DFT results

BrClHfSe2 (space group P1) was studied in vdW-DF-cx (remark: doubtful: it includes the strain energy of another functional's geometry), where its formation energy referenced to the P-1 phases of HfSe2Cl2 and HfSe2Br2 equals 4.136 meV/atom.